Simulation summary

Q: What does r2SCAN+D3(BJ) give for HfTaSnSe6 [No. 156]?
A: The frequency of the lowest Γ-point optical mode (negative values denote imaginary frequencies) is 18.04 1/cm.

Task: estimate the r2SCAN result for TiSiC2 [No. 160] ([0001] axis strained uniaxially by -1%).
Answer: mean atomic volume 11.7 A^3/atom

Task: estimate the r2SCANh result for ordered Cd0.75Zn0.25S0.5Te0.5 [No. 156] (at a pressure of 1.5 GPa).
Answer: calculated Eg 1.08 eV

Q: What does LDA give for Ga4NPSbAs [No. 82]?
A: The enthalpy of formation is -0.28 eV/atom.

Q: What does PET-OMat-S (machine-learned potential) give for Cr3Si [Pm-3n] (-3.6% biaxial strain in the (001) plane) (remark: without LO-TO splitting)?
A: The highest optical phonon frequency at Γ is 483 1/cm.

Task: estimate the HSE06 result for Li2MgBr4 [No. 65] ([100]–[001] shear strain: +2.25%).
Answer: calculated Eg 5.82 eV

Task: estimate the PBEsol on HSE06 bands with spin–orbit coupling result for Ba2AgP [R-3m].
Answer: directionally averaged electron mobility at 300 K 130.7 cm2/V·s, electron mobility (⊥ c, 300 K) 135.0 cm2/V·s and electron mobility parallel to c at 300 K 122.0 cm2/V·s

Task: estimate the PET-OMat-S (machine-learned potential) result for CaAgGaAl2 [No. 107].
Answer: elastic constant C44 39.83 GPa, Poisson's ratio (Voigt–Reuss–Hill average) 0.277, longitudinal sound speed in the polycrystalline material 4.944 km/s, isotropic aggregate VS 2.748 km/s and ΘD (elastic) 333.6 K

Q: What does r2SCAN give for Mn3ZnC [No. 221]?
A: The mean atomic volume is 12.5 A^3/atom.

Q: What does HSE06 give for RbCdIrBr4Cl2 [No. 5] (under biaxial strain of +3.6% in the (100) plane)?
A: The calculated Eg is 3.27 eV.

Task: estimate the mBEEF result for Zr4AsN2S [No. 187] (remark: doubtful: it includes the strain energy of another functional's geometry).
Answer: enthalpy of formation -1.59 eV/atom

Q: What does HSE06 give for YNbGe [No. 129]?
A: The enthalpy of formation is -0.76 eV/atom.

Task: estimate the PET-MAD-S 1.6+D3(BJ) (machine-learned potential) result for ordered InSb0.5P0.5 [No. 115] (remark: without LO-TO splitting).
Answer: highest optical phonon frequency at Γ 286 1/cm

Q: What does PET-OMAD-S (machine-learned potential) give for ordered Ge0.75Sn0.25Se0.25Te0.75 [No. 123]?
A: The enthalpy of formation is -0.13 eV/atom.

Q: What does r2SCAN+D3(BJ) give for orthorhombic Ga2Se3?
A: The calculated Eg is 1.06 eV.
Measurements on Ga2Se3 (phase not stated) find a band gap of 1.98 eV.

Task: estimate the PBEsol result for Mg2Pd3Ga [No. 164].
Answer: mean atomic volume 15.0 A^3/atom

Q: What does HSE06 give for CsAlS2 [No. 15] ([010] axis strained uniaxially by +2.4%)?
A: The calculated minimum direct energy gap is 4.382 eV.

Task: estimate the HSE06 result for CuHf2Bi3 [No. 115].
Answer: density of states within about 0.2 eV of the Fermi energy 0.373 states/eV per atom, isotropic shear modulus μ (Hill approximation) 40.88 GPa, Hill-averaged Young's modulus 106.2 GPa, elastic constant C11 124.6 GPa, elastic constant C12 77.49 GPa and elastic constant C13 58.95 GPa

Task: estimate the vdW-DF-cx result for ordered AuHgScTe0.5S2.5 [No. 1].
Answer: CBM effective mass 0.80 mₑ

Task: estimate the r2SCAN result for TaCu2Zn3 [No. 123].
Answer: density of states within about 0.2 eV of the Fermi energy 0.351 states/eV per atom, ħω_p (directional average) 6.266 eV, Drude ħω_p (ab-plane component) 6.790 eV, intraband plasma energy for polarisation parallel to the c axis 5.056 eV, product of resistivity and electron mean free path, averaged over directions 10.11 10⁻¹⁶ Ω m² and basal-plane ρλ 8.831 10⁻¹⁶ Ω m²

Q: What does r2SCAN+D3(BJ) give for LaNbS4 [I41/a] (remark: doubtful: it includes the strain energy of another functional's geometry)?
A: The enthalpy of formation is -1.65 eV/atom.

Task: estimate the SCAN+rVV10 result for Ag2P2O7 [No. 12] ([001]–[010] shear strain: +2.25%) (remark: doubtful: the gap is so narrow that the bands may be crossed or inverted).
Answer: calculated Eg 0.03 eV

Q: What does HSE06 give for Sc5Ga3N8 [Immm]?
A: The enthalpy of formation is -1.28 eV/atom.

Q: What does SCAN+rVV10 give for Hf2ZrS4Te2 [P3m1] (at 4 GPa)?
A: The density of states within about 0.2 eV of the Fermi energy is 0.244 states/eV per atom.

Task: estimate the LDA result for Ti4C5 [No. 87].
Answer: mean atomic volume 10.6 A^3/atom

Task: estimate the LDA result for Ni2AuAg [Fm-3m].
Answer: mean atomic volume 13.2 A^3/atom

Task: estimate the LDA result for PdPtNi2 [No. 123] (remark: doubtful).
Answer: enthalpy of formation -0.02 eV/atom

Q: What does HSE06 give for Ba2CoO3 [No. 71] (remark: doubtful)?
A: The mean atomic volume is 16.7 A^3/atom.

Q: What does rev-vdW-DF2 give for SrCuTeF [P4/nmm] (-2.4% uniaxial strain along [100])?
A: The strain energy Es is 2.384 meV atom⁻¹ and the longitudinal stress in uniaxial tension (+) or compression (−) is -1.827 GPa.

Q: What does r2SCAN give for Al4AsS3 [No. 139]?
A: The enthalpy of formation is -0.56 eV/atom.

Q: What does HSE06 give for W3Ir [Pm-3n]?
A: The density of states within about 0.2 eV of the Fermi energy is 0.726 states/eV per atom, the isotropic shear modulus μ (Hill approximation) is 158.9 GPa, the Hill-averaged Young's modulus is 413.4 GPa, the elastic constant C11 is 683.8 GPa, the elastic constant C12 is 177.3 GPa and the elastic constant C44 is 115.2 GPa.

Task: estimate the HISS result for AgAu2PSe4 [No. 23] (at a pressure of 1.5 GPa) (remark: without LO-TO splitting).
Answer: highest optical phonon frequency at Γ 467 1/cm